First-principles data

r2SCAN+rVV10 run on Pb2ZnO2BrCl (space group Cm) finished: directionally averaged hole effective mass (harmonic mean) = 0.933 m₀, maximum zone-centre phonon frequency ω_max of the modelled cell = 569.0 cm⁻¹, formation energy referenced to the C2/m phases of Pb2ZnO2Br2 and Pb2ZnO2Cl2 = 2.241 meV atom⁻¹
GAM run on scandium indium gallium nitride (Sc3In3Ga2N8) (space group P2/m) (remark: doubtful) finished: directionally averaged hole effective mass (harmonic mean) = 0.507 m₀
r²SCAN run on scandium selenide (Sc2Se3) (space group R-3c) finished: directionally averaged hole effective mass (harmonic mean) = 0.337 m₀
r2SCAN+rVV10 run on ZnCd3As4P4 (space group P1) finished: directionally averaged hole effective mass (harmonic mean) = 0.226 m₀, formation energy referenced to the I212121 phases of CdAsP and ZnAsP = 4.862 meV atom⁻¹
GGA-PBEsol run on barium bismuth sulfide (BaBi2S4) (space group Cmcm) finished: directionally averaged hole effective mass (harmonic mean) = 0.357 m₀, Hill-averaged shear modulus G_H = 23.60 GPa, VRH Young's modulus = 62.42 GPa, ν_H = 0.322, polycrystalline longitudinal elastic wave velocity v_l = 3.853 km s⁻¹
GGA-PBEsol run on cesium zinc thallium chloride (CsZnTlCl4) (space group I4mm) finished: directionally averaged hole effective mass (harmonic mean) = 1.810 m₀, single-crystal elastic constant C11 = 33.74 GPa, single-crystal elastic constant C12 = 7.57 GPa, single-crystal elastic constant C13 = 7.69 GPa, single-crystal elastic constant C33 = 24.75 GPa
vdW-DF3-opt1 run on rubidium aluminum chloride (RbAlCl6) (space group P1) (remark: doubtful) finished: directionally averaged hole effective mass (harmonic mean) = 3.685 m₀
GGA-PBEsol run on InAsO4 (space group Cmcm) finished: directionally averaged hole effective mass (harmonic mean) = 1.667 m₀, Hill-averaged shear modulus G_H = 39.91 GPa, VRH Young's modulus = 101.9 GPa, maximum zone-centre phonon frequency ω_max of the modelled cell = 872.9 cm⁻¹, ν_H = 0.277, polycrystalline longitudinal elastic wave velocity v_l = 4.932 km s⁻¹
r2SCAN+rVV10 run on cadmium manganese chloride (Cd2MnCl6) (space group P-31m) (remark: doubtful) finished: directionally averaged hole effective mass (harmonic mean) = 1.802 m₀
GGA-PBEsol run on sodium cadmium zinc fluoride (Na2CdZnF6) (space group Fm-3m) (remark: doubtful) finished: directionally averaged hole effective mass (harmonic mean) = 1.013 m₀
DFT-LDA run on MgAl2SeSTe2 (space group P1) (remark: doubtful) finished: directionally averaged hole effective mass (harmonic mean) = 0.555 m₀
BLYP run on strontium calcium indium oxide (SrCaIn4O8) (space group F-43m) (remark: doubtful) finished: directionally averaged hole effective mass (harmonic mean) = 2.128 m₀